First-principles data

Task: estimate the DFT (PBEsol) result for GaVS4 (Cmmm, orthorhombic) (at 10 GPa).
Answer: a 7.681 angstrom, lattice parameter b 7.927 angstrom, unit-cell parameter c 3.324 angstrom, theoretical density 4.085 g/cm³, average distance from each atom to its closest neighbor 2.268 angstrom and longest center-to-vertex distance in the Ga coordination polyhedron 2.405 angstrom

Q: What does r2SCAN meta-GGA give for Hf3ZrO8 (P-42m, tetragonal) (-1.5% biaxial strain in the (001) plane)?
A: The a is 4.991 angstrom, the unit-cell parameter c is 5.247 angstrom, the theoretical density is 9.587 g/cm³, the average distance from each atom to its closest neighbor is 2.044 angstrom, the shortest Zr–neighbor distance in the first coordination shell is 2.059 angstrom and the longest center-to-vertex distance in the Zr coordination polyhedron is 2.059 angstrom.

Task: estimate the DFT (PBEsol) result for SnWO5 (Pm, monoclinic).
Answer: a 3.794 angstrom, lattice parameter b 3.778 angstrom, unit-cell parameter c 6.730 angstrom, theoretical density 6.650 g/cm³, average distance from each atom to its closest neighbor 1.898 angstrom and β angle of the conventional unit cell 98.00 °

Q: What does DFT (PBE) give for ZrSi2O6 (C222, orthorhombic) (at 4 GPa)?
A: The a is 5.169 angstrom, the lattice parameter b is 9.782 angstrom, the unit-cell parameter c is 5.997 angstrom, the theoretical density is 2.666 g/cm³, the average distance from each atom to its closest neighbor is 1.660 angstrom and the average of the 4 shortest interatomic distances from the Zr site is 1.935 angstrom.

Task: estimate the DFT (PBEsol) result for LaGaO3 (Imma, orthorhombic) (-0.8% biaxial strain in the (010) plane).
Answer: a 5.426 angstrom, lattice parameter b 7.798 angstrom, unit-cell parameter c 5.493 angstrom, theoretical density 7.335 g/cm³, average distance from each atom to its closest neighbor 2.048 angstrom and shortest Ga–neighbor distance in the first coordination shell 1.959 angstrom
Experimentally, unstrained LaGaO3 (perovskite, Pnma) has a density of 7.208 g/cm³ (from unit-cell volume).

Q: What does DFT (PBEsol) give for CuAgBr2 (R3m)?
A: The a is 4.067 angstrom, the unit-cell parameter c is 21.05 angstrom, the theoretical density is 5.472 g/cm³, the average distance from each atom to its closest neighbor is 2.477 angstrom, the shortest Cu–neighbor distance in the first coordination shell is 2.420 angstrom and the longest center-to-vertex distance in the Cu coordination polyhedron is 2.459 angstrom.

Task: estimate the DFT (PBE) result for PbCaSn2O6 (P4/mmm, tetragonal) (at 12 GPa).
Answer: a 4.002 angstrom, unit-cell parameter c 8.006 angstrom, theoretical density 7.521 g/cm³, average distance from each atom to its closest neighbor 2.158 angstrom, shortest Sn–neighbor distance in the first coordination shell 1.983 angstrom and longest center-to-vertex distance in the Sn coordination polyhedron 2.020 angstrom

Task: estimate the DFT (PBE) result for Pd5B (I4/mmm, tetragonal).
Answer: a 3.113 angstrom, unit-cell parameter c 17.69 angstrom, theoretical density 10.52 g/cm³ and average distance from each atom to its closest neighbor 2.266 angstrom

Q: What does r²SCAN+D3(BJ) give for MoSTe (R3m, rhombohedral) (-0.8% biaxial strain in the (0001) plane)?
A: The a is 3.325 angstrom, the unit-cell parameter c is 19.75 angstrom, the theoretical density is 6.737 g/cm³, the average distance from each atom to its closest neighbor is 2.513 angstrom, the shortest Mo–neighbor distance in the first coordination shell is 2.418 angstrom and the longest center-to-vertex distance in the Mo coordination polyhedron is 2.704 angstrom.

Q: What does DFT (PBE) give for Ag3Cu3Sn2 (Pm, monoclinic)?
A: The a is 4.942 angstrom, the lattice parameter b is 4.520 angstrom, the unit-cell parameter c is 6.146 angstrom, the theoretical density is 9.094 g/cm³, the average distance from each atom to its closest neighbor is 2.735 angstrom and the β angle of the conventional unit cell is 91.21 °.

Q: What does DFT (PBE) give for NaCdHBr2 (Pmmm, orthorhombic) (at 5 GPa)?
A: The a is 3.609 angstrom, the lattice parameter b is 3.688 angstrom, the unit-cell parameter c is 7.678 angstrom, the theoretical density is 4.812 g/cm³, the average distance from each atom to its closest neighbor is 2.476 angstrom and the average of the 2 shortest interatomic distances from the Cd site is 1.805 angstrom.

Q: What does DFT (PBE) give for CuBiTeSe (Pmc2_1, orthorhombic) (+1% biaxial strain in the (100) plane)?
A: The a is 4.225 angstrom, the lattice parameter b is 4.414 angstrom, the unit-cell parameter c is 12.76 angstrom, the theoretical density is 6.689 g/cm³, the average distance from each atom to its closest neighbor is 2.546 angstrom and the shortest Bi–neighbor distance in the first coordination shell is 2.712 angstrom.

Q: What does PBE+U give for Cs4PbNi3F12 (R-3m, rhombohedral)?
A: The a is 6.421 angstrom and the unit-cell parameter c is 31.21 angstrom.

Task: estimate the DFT (PBEsol) result for Fe4Co (R-3m, rhombohedral) (-3.6% biaxial strain in the (0001) plane) (remark: doubtful).
Answer: a 2.318 angstrom, unit-cell parameter c 29.96 angstrom, theoretical density 10.08 g/cm³, average distance from each atom to its closest neighbor 2.318 angstrom, shortest Fe–neighbor distance in the first coordination shell 2.318 angstrom and longest center-to-vertex distance in the Fe coordination polyhedron 2.418 angstrom

Q: What does PBE+D3(BJ) give for In3GaSe2S2 (R3m) (-0.5% biaxial strain in the (0001) plane)?
A: The a is 3.866 angstrom, the unit-cell parameter c is 48.70 angstrom, the theoretical density is 5.027 g/cm³, the average distance from each atom to its closest neighbor is 2.548 angstrom, the shortest In–neighbor distance in the first coordination shell is 2.532 angstrom and the longest center-to-vertex distance in the In coordination polyhedron is 2.789 angstrom.

Task: estimate the DFT-LDA result for Y6ScInN8 (C2/m, monoclinic) (-2.4% uniaxial strain along [001]).
Answer: a 22.01 angstrom, lattice parameter b 3.388 angstrom, unit-cell parameter c 5.703 angstrom, theoretical density 6.315 g/cm³, average distance from each atom to its closest neighbor 2.333 angstrom and shortest N–neighbor distance in the first coordination shell 2.263 angstrom